CsBiMo<sub>2</sub>O<sub>8</sub> (No. 147) / hybrid DFT (HSE06) / computed minimum direct band gap: 4.79 eV / bandgap calculated with spin–orbit coupling (SOC): 4.14 eV / computed E<sub>g</sub>^dir (with SOC): 4.14 eV
CaZr(PO4)2 (C2/m) / DFT (r2SCAN) / average QTAIM atomic volume of Ca: 12.7 Å³ / average QTAIM atomic volume of Zr: 10.1 Å³ / average QTAIM atomic volume of P: 2.8 Å³ / average QTAIM atomic volume of O: 16.1 Å³
Am<sub>2</sub>(CO<sub>3</sub>)<sub>2</sub>(C<sub>2</sub>O<sub>4</sub>)·2H<sub>2</sub>O (No. 38) / DFT (r2SCAN) / m<sub>e</sub>* along a: 3.4 m0
SrUBr<sub>6</sub> (No. 15) / hybrid DFT (HSE06) / computed minimum direct band gap: 3.08 eV